Simulation summary

Task: estimate the PBE result for a 2D slab of ordered ZrSSe$_{0.5}$Te$_{0.5}$.
Answer: work function 5.0 eV

Task: estimate the r²SCAN result for a sheet of TiSnSe4.
Answer: work function 6.1 eV

Task: estimate the PBEsol result for a 2D slab of AlInSeTe$_2$ (remark: doubtful).
Answer: work function 5.4 eV

Q: What does PBE give for a nanosheet of Zr2VWSe8 (using the Zr2VWS8 cell parameters)?
A: The work function is 5.0 eV.

Q: What does r²SCAN give for a 2D slab of GeSSe (cell parameters taken from TiSSe) (remark: doubtful)?
A: The work function is 5.6 eV.

Q: What does PBEsol give for a 2D slab of TiSSe (in-plane uniaxial ε = +1.2%, ⊥ shortest lattice translation)?
A: The work function is 5.5 eV.

Q: What does LDA give for a 2D slab of FeS (iron(II) sulfide) (in-plane uniaxial ε = -0.75%, ⊥ shortest lattice translation)?
A: The work function is 5.0 eV.

Task: estimate the PBE result for a 2D slab of ordered HfSe$_{0.25}$S$_{0.75}$Te (biaxial strain ε$_∥$ = -1%) (remark: doubtful).
Answer: work function 4.7 eV

Task: estimate the PBE result for a 2D slab of NbS$_2$ (niobium disulfide) (cell parameters taken from HfS$_2$).
Answer: work function 5.5 eV

Q: What does PBEsol give for a 2D slab of TaMoO$_4$ (biaxial strain ε$_∥$ = +1.5%)?
A: The work function is 7.2 eV.

Q: What does LDA give for a 2D slab of AgGaSSe (cell parameters taken from InGaSSe) (remark: doubtful)?
A: The work function is 5.5 eV.

Q: What does r2SCAN+rVV10 give for a 2D slab of VGe$_2$As (biaxial strain ε$_∥$ = +1%) (remark: doubtful)?
A: The work function is 4.6 eV.

Q: What does vdW-DF2 give for a sheet of HfZrSn2Se8 (-1.2% uniaxial strain in its plane, at right angles to a shortest lattice vector)?
A: The work function is 6.1 eV.

Q: What does LDA give for a 2D slab of TiTaS$_2$Te$_2$ (biaxial strain ε$_∥$ = -2%)?
A: The work function is 4.8 eV.

Task: estimate the BLYP result for a 2D slab of TaS$_2$ (tantalum disulfide) (biaxial strain ε$_∥$ = +1.6%).
Answer: work function 4.9 eV

Q: What does rev-vdW-DF2 give for a sheet of Nb2Se3Te (+2% biaxial strain in its plane) (remark: doubtful)?
A: The work function is 5.7 eV.

Q: What does PBE give for a 2D slab of MoReSe$_4$ (uniaxial ε = +1.5% along the shortest lattice translation)?
A: The work function is 4.3 eV.

Q: What does PBE+SOC give for a sheet of NbWS4?
A: The work function is 5.9 eV.

Task: estimate the LDA result for a sheet of SnSeTe (on the lattice of MoSeTe) (remark: doubtful).
Answer: work function 5.8 eV

Q: What does PBE give for a 2D slab of MoReS$_4$ (biaxial strain ε$_∥$ = -0.8%)?
A: The work function is 4.5 eV.

Q: What does PBEsol give for a 2D slab of ordered Zr$_{0.5}$Hf$_{0.5}$Se$_{1.5}$Te$_{0.5}$?
A: The work function is 5.0 eV.

Task: estimate the r2SCAN+rVV10 result for a 2D slab of VSe$_2$ (vanadium diselenide) (remark: doubtful).
Answer: work function 5.0 eV

Q: What does revPBE give for a 2D slab of ordered TiS$_{0.5}$TeSe$_{0.5}$ (biaxial strain ε$_∥$ = +0.5%)?
A: The work function is 4.9 eV.

Q: What does PBEsol give for a 2D slab of ordered Sn$_{0.5}$Ge$_{0.5}$STe$_{0.25}$Se$_{0.75}$ (biaxial strain ε$_∥$ = +1.6%) (remark: doubtful: the k-mesh, or the interpolation on it, may be too coarse)?
A: The work function is 5.8 eV.

Q: What does r2SCAN+D3(BJ)-ATM give for a sheet of TiSTe (remark: doubtful)?
A: The work function is 5.1 eV.

Task: estimate the HSE06 result for a 2D slab of HfVS$_3$Se (remark: doubtful: this k-mesh is coarse for a metal).
Answer: work function 5.7 eV

Task: estimate the r²SCAN result for a 2D slab of Nb$_2$CO$_2$ (biaxial strain ε$_∥$ = +2%).
Answer: work function 5.6 eV

Q: What does LDA give for a sheet of NbSe2 (+0.75% biaxial strain in its plane)?
A: The work function is 5.8 eV.

Q: What does revPBE give for a 2D slab of ordered Sn$_{0.5}$Ge$_{0.5}$Te$_2$?
A: The work function is 4.9 eV.

Q: What does revPBE give for a sheet of ReSSe (remark: doubtful)?
A: The work function is 4.1 eV.

Q: What does PBEsol give for a sheet of WTe2 (+4% uniaxial strain in its plane, at right angles to a shortest lattice vector)?
A: The work function is 4.4 eV.

Q: What does PBEsol give for a 2D slab of CrAsS$_4$ (biaxial strain ε$_∥$ = +2.25%) (remark: not the ground state)?
A: The work function is 5.9 eV.